Simulation summary

When a surface Hf atom (bonded to 6 O, and to F of the adsorbate; 3.3 Å below the adsorbate-free surface's top heavy atom) beside intact adsorbed BF3 on a-HfO$_2$ with OH coverage of 6.7 nm⁻² (coverage 0.84 per nm²) is calculated with r²SCAN ΔSCF on r²SCAN+rVV10 geometries (remark: its lab check passed, but had no case like this; one small patch, and a learned potential made the glass; a bond of the surface opens; less sure for a transition metal in a compound), the Hf 4f7/2 BE shift from the substrate signal is 0.41 eV, the Hf 4f7/2 XPS shift due to initial-state effects, measured from the substrate's own peak is 0.30 eV and the final-state (screening) contribution to the Hf 4f7/2 binding energy shift from the substrate line is 0.11 eV.
When interstitial H in amorphous InGaZnO4 of low density (4.75 g/cm³) (168-atom sample no. 8) is calculated with HSE06 (relaxed in HSE06) (remark: a learned potential made the glass; not checked against measurements; the RPA puts such levels lower in energy), the charge transition level ε(+1/-1) below the CBM using the lowest-energy site of each charge state (-1 state restricted to the hydride) is -0.77 eV and the energy separation E$_C$ − E$_T$ for the +1/-1 transition between the lowest-energy sites of the two charge states is -0.40 eV.
We ran r²SCAN+rVV10 on Ru_S in free-standing monolayer 2H-MoS$_2$ (remark: a lower bound, as the guest's own compounds aren't counted; not checked against measurements) and found that its defect formation energy in the neutral charge state, Mo-rich limit, hcp Ru reference is 3.39 eV and its defect formation energy in the neutral charge state, S-rich limit, hcp Ru reference is 4.77 eV.
When the gas-phase silylation Nb((CH3)3CN)(N(CH3)2)3 + SiH4 → Nb((CH3)3CN)(N(CH3)2)2(SiH3) + HN(CH3)2 is calculated with transition-state theory with Eckart tunneling on ωB97M-V//ωB97X-D3(BJ) (remark: not checked against measurements), the log10 of the bimolecular rate constant in cm³/(molecule·s) at 100 °C (high-pressure limit) is -29.1, the log10 of the bimolecular rate constant in cm³/(molecule·s) at 200 °C (high-pressure limit) is -25.5, the log10 of the bimolecular rate constant in cm³/(molecule·s) at 300 °C (high-pressure limit) is -23.2 and the log10 of the bimolecular rate constant in cm³/(molecule·s) at 400 °C (high-pressure limit) is -21.5.
We ran DD-PBE0 on HSE06 geometries on an Al dopant on a Si site neighboring Cu at an interstitial site in alpha-quartz SiO$_2$ (charge -1, spin 1/2, about C2 symmetry, nucleus: Al with 4 O at 1.69 to 1.75 Å, part of the defect, 2.7 Å from the atom with the most spin) (remark: this charge is never the stable one; the isotropic part lacks core polarization) and found that its isotropic component of the aluminum-27 hyperfine interaction is 2.27 MHz and its ²⁷Al anisotropic hyperfine constant b (A∥ = a + 2b) is 0.24 MHz.
When the Si-Si bond-breaking attack of HF$_2$⁻(aq) on the Si(SiH$_3$)$_2$F-SiH$_3$ cluster model of silicon (3 further explicit waters, etchant at 1 mol/L, associative path) is calculated with PBE0-D3(BJ)/SMD//B3LYP-D4 (remark: this method missed its lab check; no saddle was found, so a constrained structure stands in for it), the Gibbs energy of activation Δ‡G for TS1 measured from the isolated reactants (formation of the Si-F bond, 25 °C) is 45.4 kJ/mol.
When a shorted MIM capacitor with a wurtzite Al$_{0.67}$Sc$_{0.33}$N(0001) dielectric and Mo(110) electrodes (8 cation planes thick, ordered alloy with zigzag chains of the rarer cation, bcc Mo strained to fit the film, abrupt single-domain model, with 1 N added for each outermost cation at its top interface, polarized away from the top interface) is calculated with LDA on r²SCAN+rVV10 geometries (remark: not checked against measurements; an electrode reconstructed), the shift in the top-electrode electron injection barrier, referenced to the stoichiometric interface is 0.97 eV.
When chlorine interstitial (Cl_i) in a-In-Ga-Zn-O with In:Ga:Zn = 10:1:1 (at a site where it rests at charge -1 as a chloride ion, with Cl bonded to In at 2.48 Å, In at 2.51 Å, Fermi level at the conduction band minimum, against ½Cl2) is calculated with HSE06 (relaxed in HSE06) (remark: a learned potential made the glass; not checked against measurements; one site in one model; includes a lasting rearrangement of the glass), the defect formation energy E^f[X^q] for q = -1 is -0.92 eV.
We ran r²SCAN+rVV10//PBE0-D3(BJ) on the gas-phase reaction AlF3 → AlF2 + F (remark: not checked against measurements) and found that its reaction enthalpy Δ$_r$H at T = 298 K is 634.1 kJ/mol.
When the dissociative (e,2e) reaction of gas-phase SiHFClBr leading to neutral SiFClBr and the H⁺ ion is calculated with B2GP-PLYP-D3(BJ)//ωB97X-D3(BJ) (remark: not checked against measurements), the thermochemical reaction threshold ΔE(0 K) is 17.43 eV.
We ran harmonic transition-state theory on r²SCAN+rVV10//rev-vdW-DF2 on the reaction Rh(cyclo[CH2CH2CHCHCH2CHCHCH])(Cp)* → Rh(Cp)* + cyclo[CH2CH2CHCHCH2CHCHCH]* on Rh(111) (remark: the same calculation in rev-vdW-DF2 missed its lab check on barriers; a bond is so stretched that an adsorbate may be little more than its pieces; close to its periodic image, so may depend on the cell's size; DFT didn't follow the whole path; the saddle is mainly another motion than the bond's breaking; the slab's lower magnetic state isn't used) and found that its log10(k$_1$/s⁻¹), forward step, T = 200 °C is 2.9, its log10(k$_1$/s⁻¹), forward step, T = 300 °C is 4.5 and its log10(k$_1$/s⁻¹), forward step, T = 400 °C is 5.6.
We ran DFT-r2SCAN on an O atom (bonded to 2 In and 1 Ga at 1.86 to 2.07 Å) in amorphous indium gallium zinc oxide with an atomic ratio of In:Ga:Zn = 3:1:2 (defect-free, quenched sample 5) (remark: such values missed their lab check; a learned potential made the glass) and found that its electric quadrupole coupling constant C_Q of the O-17 nucleus is 4.62 MHz and its η$_Q$ is 0.27.
We ran rev-vdW-DF2 on the band of the symmetric Si-H stretch of SiH3 bonded to Si (one mode per cell) at the reacting site after the step SiH4(g) → SiH3* + H* (at the two atoms of one dimer (bare Si and bare Si)) on clean 2×1-reconstructed Si(001) surface (2.4 nm² cell) (remark: the product may have lower forms) and found that its average length of the bonds undergoing the stretching vibration is 1.498 Å.
When a surface Mo atom (bonded to 10 Mo, and to 2 C and Co of the adsorbate; 0.1 Å below the adsorbate-free surface's top heavy atom) beside intact adsorbed CoCp(CO)2 on Mo(110) (clean surface) (coverage 0.89 per nm²) is calculated with PBEsol ΔSCF on r²SCAN+rVV10 geometries (remark: its lab check passed, but had no case like this), the Mo 3d5/2 BE (vs. E$_F$, one-point calibration to experiment) is 227.48 eV and the Mo 3d5/2 BE shift from the substrate signal is -0.42 eV.
When a free-standing (100) film of 5 cation layers cut from polar orthorhombic (Pca21) ZrO2 (polar axis c, bare) is calculated with r²SCAN+rVV10 (remark: not checked against measurements; it may have no barrier to the lower form; only metastable; the k-mesh can miss a band edge), the two-surface average ionization energy (IE) is 7.58 eV, the electron affinity χ (two-surface average) is 3.58 eV and the theoretical energy gap (counting any surface states) is 4.00 eV.
We ran RPBE//rev-vdW-DF2 on CH$_2$C(CH)OH(ads) → CH$_2$C(CH)O(ads) + H(ads) on the Cu(111) surface (remark: not checked against measurements) and found that its reaction energy with each species adsorbed separately is 0.64 eV.